DFT results

With DFT-r2SCAN, we obtain for an IrCuK2H6(11-20) slab (space group P-3m1) (5.6 Å film) a calculated lowest direct band-gap energy E_dir of 2.322 eV. Calculations on Ta(Y) in AlY (space group Pm-3m) (1 in 16) with DFT-PBEsol yield a DOS within ~0.4 eV of EF of 0.554 states/eV per atom. With HSE06@PBE, we obtain for neutral V(S) (site 3 of 3) in HgCd5S3Se3 (space group P3m1) (36-atom cell) a calculated widest DOS gap near the Fermi level EF of 1.343 eV and a calculated HOMO-LUMO energy gap ΔEHL of 1.343 eV. Calculations on a 2D form of Ga6In2Se7S (space group Cm) (1 layer) with rVV10 yield an energy of cleavage of 0.32 J/m^2. With DFT (LDA), we obtain for Zn3Ni2Zr (space group P6/mmm) a DOS within ~0.4 eV of EF of 0.591 states/eV per atom. Calculations on a SnZrSr2O6(010) slab (space group P21/c) (5.8 Å film) with DFT-r2SCAN yield a CBM depth below vacuum of 1.83 eV. With r2SCAN+SOC, we obtain for P(N) (site 2 of 5) in Ti3Hf4C2N5 (space group R3m) (20% P) a DOS within ~0.4 eV of EF of 0.320 states/eV per atom. Calculations on a 2D form of BiZnCu with DFT-PBEsol yield a workfunction of 3.98 eV. With DFT-r2SCAN, we obtain for an Ag2SbTe2Se(110) slab (space group Cmc21) (12.4 Å film) an average nearest-neighbour interatomic distance of 2.676 Å, a film thickness t from the outermost nuclear positions of 11.06 Å and a closest atom–atom distance of 2.554 Å. Calculations on Cd(Li) in LiK5Sb2 (space group R-3m) (1 in 4) with DFT-r2SCAN yield a length of lattice vector a of 6.020 Å, a lattice parameter c of 29.35 Å, an average distance from the dopant site to its 2 nearest neighbors of 2.714 Å and a ΔV/V (per-atom volumes) of 1.361 %. With DFT-HSE06, we obtain for PdCs2H4 (space group I4/mmm) a VRH shear modulus G of 5.00 GPa, a Hill Young's modulus EH of 13.12 GPa, an elastic tensor component C11 of 16.37 GPa, an elastic tensor component C12 of 8.54 GPa, an elastic tensor component C13 of 8.07 GPa and an elastic tensor component C33 of 23.52 GPa. With DFT-PBEsol, we obtain for the (100) surface of MnB (space group Cmcm) (4.4 Å film) a DOS within ~0.2 eV of EF of 0.684 states/eV per atom, a DOS spin polarization near EF of -12.73 % and a largest on-site spin moment of 2.450 Bohr magnetons. Calculations on a BiZnFr(11-20) slab (space group P-6m2) (4.7 Å film) with optPBE-vdW (remark: doubtful: it includes the strain energy of another functional's geometry) yield a γ_surf of 0.28 J/m^2. Calculations on neutral In(Ga) in GaInS2 (space group P63mc) (32-atom cell, from the pure elements) with DFT (LDA) (remark: doubtful: it includes the strain energy of another functional's geometry) yield an E_form of 0.10 eV. Calculations on Zn2Pd4Ca (space group I4/mmm) with optB88-vdW (remark: doubtful: it includes the strain energy of another functional's geometry) yield a formation enthalpy of -0.55 eV atom⁻¹. With HSE12+SOC, we obtain for a 2D form of WTaS3Se (space group Pm) (3 layers) a calculated VBM–CBM gap of 0.00 eV. Calculations on a 2D form of GaInSe2 (space group P3m1) (2 layers) with HSE06@PBE yield a calculated lowest direct band-gap energy E_dir of 1.762 eV. Calculations on RhIr7 (space group Fm-3m) with DFT-PBEsol yield a DOS within ~0.4 eV of EF of 0.994 states/eV per atom. With HISS, we obtain for an Ag3Te(0001) slab (space group P63/mmc) (4.7 Å film) (remark: doubtful: it includes the strain energy of another functional's geometry) a γ_surf of 0.54 J/m^2. With PET-OMat-S (machine-learned potential), we obtain for an AlTaB(100) slab (space group Cmcm) (9.9 Å film) a γ_surf of 2.70 J/m^2. With DFT-HSE06, we obtain for a Mo2C(10-10) slab (space group P-31m) (9.0 Å film) a DOS within ~0.2 eV of EF of 0.568 states/eV per atom. With DFT (LDA), we obtain for a Ga3CuLa(100) slab (space group I4mm) (6.4 Å film) (remark: doubtful) a DOS within ~0.2 eV of EF of 0.509 states/eV per atom. With DFT-PBEsol, we obtain for Pd2Ca6Ge (space group P-62m) a frequency of the lowest Γ-point optical mode (negative values denote imaginary frequencies) of 38.10 cm-1. Calculations on neutral v(Mo) (6-fold site) in V2Mo2S7Te (space group P3m1) (36-atom cell, from the pure elements) with DFT-r2SCAN (remark: doubtful: it includes the strain energy of another functional's geometry) yield an E_form of 6.40 eV.